First-principles data

Formula & Space group & Case & Theory & Remark & Result \\
\hline
reaction MoO2(acac)2* → MoO2(CH3C(O)CC(CH3)O)(acac)* + H* on Mo(110) precovered with 4.6 H per nm² & - & 1.75 nm² cell, acac: acetylacetonate & harmonic transition-state theory on RPBE//rev-vdW-DF2 & may be too fast, as any rise to the separated fragments isn't counted & log10(reaction probability per collision from the gas) at 300 °C, site blocking by the layer ignored 0.0 \\
amorphous In-Ga-O with In:Ga = 1:5 & - & O atom (bonded to 1 In and 2 Ga; 2.67 Å from the defect) (the lower in shift of 2 such) at interstitial H (charge +1; as a hydroxyl; nearest metals Ga at 2.4 Å, Ga at 2.5 Å, In at 2.5 Å, Ga at 2.7 Å and Ga at 3.3 Å) & DFT (r2SCAN) & not checked against measurements; a learned potential made the glass; without the cell's charged background, about 0.2 eV higher per unit of positive charge; with the core hole its sign may differ & O 1s XPS binding energy shift (initial-state approximation) referenced to the mean of all O sites in the defect-free film -0.20 eV; O 1s binding energy shift in the initial-state approximation, relative to the same atom without the defect -0.14 eV \\
amorphous In-Ga-Zn oxide (In:Ga:Zn = 2:1:1) & - & O atom (bonded to 1 In, 1 Ga and 1 Zn; 2.87 Å from the defect) at interstitial H (charge +1; as a hydroxyl; nearest metals Zn at 2.5 Å, In at 2.6 Å, Zn at 2.7 Å, Ga at 2.9 Å and Zn at 2.9 Å) & DFT (r2SCAN) & not checked against measurements; a learned potential made the glass; includes a lasting rearrangement of the glass; without the cell's charged background, about 0.2 eV higher per unit of positive charge; with the core hole its sign may differ & O 1s XPS binding energy shift (initial-state approximation) referenced to the mean of all O sites in the defect-free film -0.35 eV; O 1s binding energy shift in the initial-state approximation, relative to the same atom without the defect 0.34 eV \\
Ti incorporated on an interfacial Al lattice site in a commensurate Al$_3$Sc(111)/Ru(0001) heterostructure & - & solute on the most compressed Al site, 1 solute per 0.87 nm², 3:13 surface-cell match, 16.1° rotation, Ru strained 2.7% and 2.7% & DFT (r2SCAN) & not checked against measurements; an idealized interface, with no sites tried inside the Ru & E$_{seg}$ vs. substitutional solute in bulk Al$_3$Sc (E$_{seg}$ < 0: segregation favored) -0.34 eV \\
amorphous In-Ga-Zn oxide (In:Ga:Zn = 1:1:4) & - & In atom (bonded to 4 O; 2.75 Å from the defect) at interstitial H (charge +1; as a hydroxyl; nearest metals Zn at 2.4 Å, Ga at 2.4 Å, Zn at 2.6 Å, In at 2.7 Å and Ga at 3.3 Å) & LAK on r2SCAN geometries & such values missed their lab check, which had only other elements; a learned potential made the glass; includes a lasting rearrangement of the glass & ¹¹⁵In quadrupole coupling C_Q (eQV_zz/h) 209 MHz \\
the aqueous reaction H2O + Ti(OH)3(NHTiF3) → Ti(OH)3(NH2) + TiF3(OH) & - & undissociated molecules at 1 mol/L in pure water, no explicit solvent & DLPNO-CCSD(T)/CBS//B3LYP-D4 plus ωB97M-V/SMD solvation & checked against only a few measurements & ΔG at 25 °C -102.0 kJ mol⁻¹ \\
amorphous indium gallium zinc oxide with an atomic ratio of In:Ga:Zn = 3:2:1 & - & O atom (bonded to 1 In and 2 Ga; 2.89 Å from the defect) at an O vacancy (charge +2; the missing O was bonded to 1 In and 2 Ga; nearest metals Ga at 1.7 Å, In at 2.4 Å, Ga at 2.9 Å, Ga at 3.0 Å and In at 3.4 Å) & DFT (r2SCAN) & such values missed their lab check; a learned potential made the glass; includes a lasting rearrangement of the glass & ¹⁷O quadrupolar coupling constant C_Q 5.05 MHz; quadrupolar asymmetry 0.14 \\
α-cristobalite SiO2(101) with 4.9 single silanols per nm² & - & reaction O-InCl2* + Sb(SiMe3)3 → O-InCl(Sb(SiMe3)2)* + SiMe3Cl (ligand swap with a co-reactant; following O-H* + InCl3 → O-InCl2* + HCl; the grafted In is bonded to one O and one OH of the surface), 1.63 nm² cell & transition-state theory on HSE06-D3(BJ)//r2SCAN+rVV10 & not checked against measurements & log k (base 10, s⁻¹) referenced to the adsorbed state, T = 100 °C -3.4; log k (base 10, s⁻¹) referenced to the adsorbed state, T = 200 °C 0.0; log k (base 10, s⁻¹) referenced to the adsorbed state, T = 300 °C 2.1; log k (base 10, s⁻¹) referenced to the adsorbed state, T = 400 °C 3.7 \\
hydroxylated m-HfO$_2$(001) at a bridging OH coverage of 7.6 nm⁻² & - & surface O atom (bonded to Hf, and to Hf of the adsorbate; 0.7 Å above the adsorbate-free surface's top heavy atom) beside the adsorbed product of the step O-H* + (O)2Hf(NMe2)2* → (O)3Hf(NMe2)* + HNMe2 (earlier: Hf(NMe2)4 binds at O-H and loses NMe2 as HNMe2, then the grafted group loses NMe2 as HNMe2 to another O-H), θ = 0.95 nm⁻² & r2SCAN ΔSCF on r2SCAN+rVV10 geometries & its lab check passed, but had no case like this; the product may have lower forms & O 1s core ionization energy (relative to the vacuum level of the surface with no adsorbate, calibrated using one experimental peak) 534.27 eV; O 1s binding energy shift relative to the substrate peak -1.03 eV; initial-state contribution to the O 1s core-level shift relative to the substrate peak -1.12 eV; final-state contribution to the O 1s core-level shift relative to the substrate peak 0.09 eV \\
third transition structure of water cleaving the Si-Ge bond of Si(GeH$_3$)(OH)$_2$-GeH$_3$ (SiGe cluster model) in aqueous solution & - & 2 further explicit waters, in pure water, associative path; at this point: H transfer & B3LYP-D4/C-PCM & - & Si-Ge bond distance (bond to the leaving group) 4.169 angstrom; absolute value of the imaginary frequency 1343 cm^-1 \\
amorphous Si$_2$N$_2$O (NH$_2$: 1.7 nm⁻², OH: 3.4 nm⁻², NH: 3.4 nm⁻²) & - & B atom (bonded to 3 Cl, and to O of the surface) of intact adsorbed BCl3, θ = 0.85 nm⁻² & PBEsol ΔSCF on r2SCAN+rVV10 geometries & its lab check passed, but had no case like this; one small patch, and a learned potential made the glass; the surface is metastable, as it has a lower form; a bond of the surface opens & B 1s core ionization energy (relative to the vacuum level of the surface with no adsorbate, calibrated using one experimental peak) 197.17 eV \\
clean CoSi$_2$(111) with the surface stacking sequence Si/Co/Si & - & surface Si atom (bonded to 4 Co and 2 Si, and to Ru of the adsorbate; 1.5 Å below the adsorbate-free surface's top heavy atom) beside reacted RuO4 (split into O3Ru (on Co and Si) and O (on Co and Si)), θ = 0.91 nm⁻² & r2SCAN on r2SCAN+rVV10 geometries & other products may be lower & Si Bader charge (ground state) 0.72 e; atoms-in-molecules (AIM) charge on Si with the core vacancy present and its charge counted -0.29 e \\
Zn$_2$SnO$_4$ (P$_{4122}$) with 3.12% of the Zn atoms replaced by Mo (7.7×10²⁰ cm⁻³) & - & ordered neutral dopants, site CN = 6 (O neighbors), undoped-host lattice (r2SCAN), w/o SOC & LAK on r2SCAN geometries & not checked against measurements & penetration of the Fermi level into the conduction band 0.928 eV \\
gas-phase dissociative ionization e⁻ + YCl2(NMe2) → YCl(NMe2) + Cl⁺ + 2 e⁻ & - & - & r2SCAN-D4//ωB97X-D3(BJ) & not checked against measurements & minimum energy thermochemically required for the reaction at 0 K 18.43 eV \\
amorphous indium gallium zinc oxide with an atomic ratio of In:Ga:Zn = 5:1:3 & - & In atom (bonded to 5 O; 3.52 Å from the defect) at an O vacancy (charge 0; the missing O was bonded to 2 In and 2 Zn; nearest metals Zn at 1.5 Å, In at 1.9 Å, In at 2.0 Å, Zn at 2.9 Å and Zn at 3.5 Å) & HSE06 on r2SCAN geometries & such values missed their lab check, which had only other elements; a learned potential made the glass; the structure isn't a minimum in HSE06; the sign means little, as η is near 1 & ¹¹⁵In quadrupole coupling C_Q (eQV_zz/h) -156 MHz \\
Si4O5N2 on Si(001) & - & O atom (bonded to 2 Si at 1.59 to 1.66 Å with an angle of 149°; 2.7 Å from the defect's centre; 0.7 Å into the amorphous Si4O5N2 from the interface) at a regular Si-Si bond with added F (charge -1; 1.0 Å into the Si from the interface) in a stack & r2SCAN ΔSCF on HSE06 geometries & atoms' shifts narrowly missed their lab check; one small model of the interface; atoms move off their sites; a bond of the stack has broken & change in the same atom's O 1s binding energy on introducing the defect -0.93 eV \\
freestanding ZrO$_2$ membrane with (001) faces and 6 cation layers, derived from the monoclinic P21/c polymorph & - & p(2×1), clean surfaces, 1 Mg on Zr sites plus 1 O vacancy per 54 Å², dopants one cation layer below the surface & r2SCAN+rVV10 & not checked against measurements & ⟨ECoN⟩ of Mg 4.8; avg. bond length (Mg) 2.009 angstrom; average Bader charge on the magnesium atoms 1.68 e; shortest Mg–vacancy distance d(Mg–V_O) 2.97 angstrom; average change in host bond vectors far from the dopant sites 0.03 angstrom \\
monoclinic ZrO2 & P21/c & Ga on Zr's site next to Ta on Zr's site, charge -1, spin 1/2, about C1 symmetry, nucleus: Zr with 7 O at 2.04 to 2.28 Å, 3.42 Å from the atom with the most spin & DD-PBE0 on HSE06 geometries & hardly checked against measurements for such a metal; the isotropic part lacks core polarization & Zr-91 spin-dipolar hyperfine constant A$_{dip}$ (A∥ = A$_{iso}$ + 2A_dip) 0.60 MHz \\
wurtzite GaN & P63mc & In on Ga's site next to interstitial N, net spin 2 μB at charge +1 and 1 μB at charge 0, in a metastable form at charge 0 & hybrid DFT (HSE06) & the pair isn't bound at some charges; such barriers missed their lab check, and real ones can be far lower & classical electron-capture energy barrier from the crossing of the configuration-coordinate curves, initial charge +1 0.14 eV; E$_b$ (Marcus), electron capture, q = +1 0.01 eV; classical barrier to hole trapping by the defect in charge state 0, from configuration-coordinate curves 0.30 eV; hole capture barrier from Marcus theory (initial charge state 0) 0.27 eV \\
w-AlN & - & (v$_{\mathrm{N}}$–Be$_{\mathrm{Al}}$) defect complex, Cs-symmetric defect, net charge 0 & PBEsol at r2SCAN's lattice & - & average distance between the defect Be atom and 3 neighboring N atoms 1.711 angstrom \\
a Ga vacancy near the interface of pseudomorphic Al0.25Ga0.75N on GaN(0001) & - & 1.6 Å into the Al0.25Ga0.75N from interface 1, the Ga face, (0001), of GaN against Al0.25Ga0.75N, at a site bonded to 4 N, Fermi level at the VBM of GaN, against α-Ga & hybrid DFT (HSE06) & one site in one model; a broken-symmetry spin state; a hybrid's energy for a metal is a doubtful reference; not checked against measurements & formation energy, charge state +1 7.14 eV \\
SrTiO$_3$ in the cubic Pm-3m structure with 4.17% of the O atoms replaced by H (2.1×10²¹ cm⁻³) & - & periodic charge-neutral doping, pristine r2SCAN lattice constants, SOC not included & DFT (r2SCAN) & not checked against measurements & E$_F$ − E$_C$ (rigid-band approximation, undoped host at the same electron concentration) 0.220 eV; rigid-band density of states at the Fermi level of the undoped host at the same electron concentration 1.6e+22 per eV per cm³ \\
aluminum (100) (clean starting surface, added fluorine coverage 3.1 nm⁻²) & - & recoil ejection of F from the surface, individual trajectory of fluorine recoiling perpendicularly outward from the very top of the slab, initial kinetic energy 8.192 eV, 1 F–Al bond to the surface, 0 K, 1.27 nm² cell & r2SCAN molecular dynamics & - & E$_{kin}$,⊥ of the F atom at 6.17 fs 6.28 eV; E$_{kin}$,⊥ of the F atom at 13.57 fs 4.04 eV; E$_{kin}$,⊥ of the F atom at 21.19 fs 2.69 eV; E$_{kin}$,⊥ of the F atom at 32.42 fs 1.85 eV; E$_{kin}$,⊥ of the F atom at 45.57 fs 1.44 eV; E$_{kin}$,⊥ of the F atom at 57.59 fs 1.28 eV \\
the reaction Al(iPr-amd)(C2H5)* → Al(iPr-amd)* + C2H5* on Al-terminated Ni2Al3(10-11) & - & iPr-amd: N,N'-diisopropylacetamidinate & RPBE//rev-vdW-DF2 & this method puts whole depositions too far uphill & reaction energy relative to isolated adsorbed species, without coadsorbate interactions 0.24 eV \\